1. Cu2Ga2Se3S (space group C2), point defect F_Se, Wyckoff site 2a, x = 0, y = 0.74, z = 0: r2SCAN with HSE06 band edges transition level above valence band (+1/-1) 1.10 eV, transition level below conduction band (+1/-1) 0.44 eV
2. Cd2OSe (space group I-42d), point defect In_Cd: hybrid DFT (HSE06) (remark: further charges may be stable) transition level above valence band (+1/0) 0.84 eV, transition level below conduction band (+1/0) 0.00 eV
3. Ag2CdSiSe2S2 (space group C2), point defect V_S: r2SCAN with HSE06 band edges transition level above valence band (+2/0) 0.32 eV, transition level below conduction band (+2/0) 1.40 eV, transition level above valence band (0/-1) 1.51 eV, transition level below conduction band (0/-1) 0.20 eV
4. β-trisilicon tetranitride, (V_N + C_N) complex: DFT (r2SCAN) transition level above valence band (+2/0) 0.47 eV, transition level above valence band (0/-1) 2.85 eV, transition level above valence band (-1/-2) 3.20 eV, transition level above valence band (-2/-3) 4.90 eV
5. InAl3As4 (space group P-43m), point defect V_As: r2SCAN with HSE06 band edges transition level above valence band (+3/+1) 0.14 eV, transition level below conduction band (+3/+1) 2.04 eV, transition level above valence band (+1/0) 1.19 eV, transition level below conduction band (+1/0) 0.99 eV, transition level above valence band (0/-1) 1.32 eV, transition level below conduction band (0/-1) 0.86 eV
6. monoclinic zirconium(IV) oxide, point defect Ag_Zr: r2SCAN with HSE06 band edges transition level above valence band (-2/-3) 2.94 eV, transition level below conduction band (-2/-3) 2.27 eV
7. zinc blende gallium(III) antimonide (space group F-43m), (V_Sb + Si_Sb) complex: hybrid DFT (HSE06) (remark: Si_Sb–v_Sb(-2) can rearrange into a lower defect; the host may rearrange around Si_Sb–v_Sb(-2); Si_Sb–v_Sb can rearrange into a lower defect) transition level above valence band (0/-2) 0.59 eV, transition level below conduction band (0/-2) 0.17 eV
8. cubic scandium sesquioxide (space group Ia-3), (V_Sc + Mg_Sc) complex: DFT (r2SCAN) (remark: Mg_Sc–v_Sc(-4) may not be converged) transition level above valence band (-1/-4) 1.33 eV